Relaxed structures from a DFT study of the aqueous cleavage of the Si-O bond of Si(OH)3-OH by HF; 6 further explicit waters

They can include metastable forms and fragments. Learned potentials proposed many of the starting structures.

The reactants' complex (1 F, 17 H, 10 O and 1 Si atoms, singlet), relaxed in B3LYP-D4 in a continuum of water:
29
pbc="F F F"
O -4.106 0.53 -0.539
Si -2.576 0.235 -0.029
O -2.49 -1.333 0.42
O -2.374 1.3 1.183
O -1.471 0.535 -1.213
F 3.553 -0.141 0.358
O 0.55 2.354 -0.911
O 0.306 -1.414 -1.799
O 0.158 1.871 1.82
O 2.301 0.409 -1.584
O 0.008 -2.339 0.732
O 1.532 -0.551 2.087
H -4.476 -0.044 -1.226
H -1.599 -1.735 0.584
H -1.441 1.506 1.473
H -0.894 -0.211 -1.522
H 2.343 -0.424 1.54
H -0.266 1.827 -1.095
H 0.454 3.185 -1.4
H 0.202 -2.067 -2.508
H 0.261 -1.912 -0.944
H 0.649 1.03 1.962
H 0.429 2.17 0.925
H 2.998 0.108 -0.517
H 1.744 1.206 -1.38
H 0.581 -1.758 1.297
H 0.141 -3.247 1.045
H 1.639 -0.315 -1.737
H 1.846 -0.776 2.976

The products' complex (1 F, 17 H, 10 O and 1 Si atoms, singlet), relaxed in B3LYP-D4 in a continuum of water:
29
pbc="F F F"
O -1.063 1.665 0.041
Si -1.94 0.556 0.84
O -1.882 0.866 2.426
O -1.565 -0.976 0.445
O 0.59 1.024 3.421
F -3.486 0.705 0.414
O 1.529 1.925 0.99
O 2.323 -0.513 -0.12
O -1.345 -2.104 -2.066
O 0.948 -0.747 -2.535
O 0.655 -1.924 1.456
O -0.464 1.581 -2.502
H -0.893 1.599 -0.951
H -0.982 0.924 2.859
H -0.73 -1.38 0.844
H 0.935 0.125 3.544
H 1.949 2.787 0.849
H 0.624 1.994 0.607
H -1.306 -3.064 -1.936
H 2.13 0.395 0.204
H 1.882 -0.576 -0.998
H -1.516 -1.731 -1.17
H 1.063 1.369 2.626
H 1.41 -1.037 -3.336
H 0.173 -1.358 -2.425
H 0.781 -2.872 1.294
H 1.334 -1.463 0.888
H 0.074 0.757 -2.619
H -1.227 1.473 -3.09

An intermediate (1 F, 17 H, 10 O and 1 Si atoms, singlet), relaxed in B3LYP-D4 in a continuum of water:
29
pbc="F F F"
O -0.376 0.024 -3.593
Si 0.023 0.148 -1.974
O 0.523 -1.285 -1.203
O -1.605 -0.058 -1.433
O 0.066 1.652 -1.22
F 1.744 0.399 -2.421
O 3.283 0.809 -0.156
O -0.475 2.069 1.443
O -2.676 0.402 0.973
O 1.601 0.396 2.004
O -1.887 -1.76 2.339
O 0.475 -1.747 1.337
H 0.384 0.079 -4.19
H 1.442 -1.522 -1.401
H -2.009 -0.884 -1.733
H 0.898 2.127 -1.358
H 2.818 0.634 -1.002
H 4.029 0.191 -0.147
H -3.595 0.688 0.864
H -0.288 2.007 0.477
H 0.863 1.052 1.886
H -2.314 0.259 0.053
H -1.311 1.562 1.518
H 0.949 -0.869 1.678
H 2.218 0.564 1.248
H -2.399 -2.544 2.086
H -2.31 -0.995 1.861
H -0.471 -1.784 1.734
H 0.399 -1.613 0.331

An intermediate (1 F, 17 H, 10 O and 1 Si atoms, singlet), relaxed in B3LYP-D4 in a continuum of water:
29
pbc="F F F"
O 0.289 -2.64 0.25
Si 1.209 -1.289 -0.111
O 1.356 -0.063 1.017
O 1.828 -1.053 -1.648
O -0.339 -0.509 -0.722
F 2.648 -2.054 0.42
O -2.058 -2.882 1.7
O -0.71 1.417 2.104
O -2.472 -0.37 0.848
O 2.245 1.489 -2.724
O -0.309 1.818 -1.786
O -0.479 3.501 0.365
H 0.819 -3.375 0.594
H 2.133 -0.141 1.59
H 2.714 -1.432 -1.757
H -1.15 -0.497 -0.128
H -1.822 -2.958 2.637
H -1.197 -2.844 1.219
H -3.316 -0.246 0.388
H -1.468 0.891 1.774
H 0.066 0.91 1.772
H -2.492 -1.282 1.242
H -1.287 4.036 0.376
H 2.317 1.421 -3.688
H 2.143 0.562 -2.408
H 0.596 1.884 -2.173
H -0.296 0.427 -1.151
H -0.351 2.483 -1.054
H -0.62 2.799 1.054
